Calculated properties

formula	symmetry	case	method	remark	result
monoclinic TiVO4 (titanium vanadium oxide)	No. 12	(001) face, 18.5 Å film	HSE06	-	magnetic moment per atom 0.2 Bohr magnetons per atom
cubic CoSe2 (cobalt selenide)	No. 227	(001) face, 11.9 Å film	PET-OMat-S (machine-learned potential)	-	surface energy γ 0.3 J m⁻²
tetragonal BaNb4O6 (barium niobium oxide)	No. 123	lead replacing niobium (Pb_Nb) (5-fold site), 12.5% Pb	optB86b-vdW	-	N(E) within ~0.4 eV of E_F 0.239 states/eV per atom
tetragonal intermetallic VPd(001)	No. 129	17.8 Å film	PBEsol	-	work function Φ 5.0 eV
monoclinic intermetallic SrPd4Al8	No. 12	gold replacing palladium (Au_Pd), 1 in 8	PBEsol	-	N(E) within ~0.4 eV of E_F 0.274 states/eV per atom
In4Ga3AlSe8	P-42m	neutral Se vacancy (next to 2 Ga), 32-atom cell, from the pure elements	PBEsol	-	energy of formation 1.9 eV
tetragonal intermetallic CdScBi	No. 129	-	MACE-MPA-0 (machine-learned potential)	-	volume 26 Å³/atom
orthorhombic SrZrO3 (strontium zirconium oxide)	No. 26	-	DD-r2SCANH	-	strong optical absorption onset E_onset at 10 μm⁻¹ 6.484 eV; spectral reflectance at 589 nm 11.20 %; refractive index n (λ = 589 nm) 2.006; imaginary refractive index (589 nm) 0.000; refractive index n (λ = 193 nm) 2.655; imaginary refractive index (193 nm) 0.104
tetragonal intermetallic La9ScSn2	No. 123	neutral lanthanum monovacancy (V_La) (site 3 of 4), 24-atom cell, from the pure elements	r2SCAN	-	energy of formation 1.0 eV
Co2NiSi3	-	(11-20) film, about 8 Å thick ({110} on the underlying cubic axes), with Pd for the outermost Co	r2SCAN	-	work function Φ 4.8 eV
stannite SnHgCu2Se4	No. 121	palladium replacing tin (Pd_Sn), 1 in 5	mBEEF	doubtful: it includes the strain energy of another functional's geometry	substitutional energy 1.2 eV
BeZnTe2	Pna21	-	MACE-MPA-0+D3(BJ) (machine-learned potential)	-	incompressibility 56 GPa
tetragonal Co2TlSe2 (cobalt thallium selenide)	No. 139	(101) face, 10.9 Å film	PBEsol+DMFT	-	computed bandgap 0.0 eV
monoclinic WP2	-	iridium replacing tungsten (Ir_W), 1 in 12	HSE06	-	substitutional energy 0.6 eV
RaSr2F6	I4/mmm	(100) surface, 8.4 Å film	PET-MAD-S 1.6+D3(BJ) (machine-learned potential)	-	surface energy γ 0.7 J m⁻²
trigonal WHf2Si3C6	No. 156	neutral antisite carbon on the silicon sublattice (C_Si) (site 1 of 3), 36-atom cell	PBEsol	-	N(E) within ~0.4 eV of E_F 0.210 states/eV per atom
intermetallic RuIn3	-	thin film exposing the (100) face, about 10 Å thick	vdW-DF	-	work function Φ 3.8 eV
tetragonal MgCdSn2F12 (magnesium cadmium tin fluoride)	No. 139	-	PET-MAD-S 1.6+D3(BJ) (machine-learned potential)	-	volume 18 Å³/atom
K2Ag2TiSe4	C222	neutral Se-on-Ag antisite (site 2 of 2), 36-atom cell	PBEsol	-	total spin moment per cell 0.999 Bohr magnetons; maximum atom-resolved spin moment 0.170 Bohr magnetons
trigonal W3NbSe7Te	No. 156	iodine replacing selenium (I_Se) (site 4 of 7), 1 in 21	r2SCAN+D3(BJ)	-	N(E) within ~0.4 eV of E_F 0.208 states/eV per atom
orthorhombic MgNiO3 (magnesium nickel oxide)	No. 62	-	PBEsol+DMFT	-	computed bandgap 0.4 eV
trigonal BaIrPtS6 (barium iridium platinum sulfide)	No. 149	-	r2SCAN	-	volume 25 Å³/atom
AlOCl	-	neutral Al vacancy in a sheet, 24-atom cell, from the pure elements	r2SCAN	-	energy of formation 11.2 eV
β-MoGe2	I4/mmm	Sb substituting for Ge, 1 in 18	PBEsol	-	N(E) within ~0.4 eV of E_F 0.262 states/eV per atom
monoclinic intermetallic Y4Co4Ga(010)	No. 12	6.0 Å film	HSE06	doubtful: it includes the strain energy of another functional's geometry	surface energy γ 0.7 J m⁻²
tetragonal Al5P2Sb3(100)	No. 119	4.2 Å film	r2SCAN	-	mean NN distance 2.431 Å; distance between the top and bottom atomic planes of the slab 3.745 Å; shortest interatomic distance d_min 2.280 Å
mitrofanovite Pt3Te4	-	titanium replacing platinum (Ti_Pt) (next to 6 Te), 1 in 12	HSE06	doubtful: a missing or small moment may come from starting with too little spin, or none	total spin moment per cell 0.000 Bohr magnetons; maximum atom-resolved spin moment 0.000 Bohr magnetons
rocksalt AmP(110)	-	8.0 Å film	PBEsol	-	work function Φ 3.3 eV
CdZnTe2	P3m1	neutral Zn-on-Cd antisite, 36-atom cell, from the pure elements	HSE06	-	energy of formation -0.1 eV
tetragonal Pd4La2Sb3As	No. 115	neutral antisite palladium on the antimony sublattice (Pd_Sb) (5-fold site), 30-atom cell, from the pure elements	HSE06	doubtful: it includes the strain energy of another functional's geometry	energy of formation 2.3 eV
orthorhombic Sr4SiGe3	No. 25	gallium replacing germanium (Ga_Ge) (site 1 of 3), 1 in 12	r2SCAN	-	N(E) within ~0.4 eV of E_F 0.309 states/eV per atom
rhombohedral AgInSe2 (silver indium selenide)	No. 166	chlorine replacing selenium (Cl_Se), 1 in 26	r2SCAN	doubtful: it includes the strain energy of another functional's geometry	substitutional energy -1.2 eV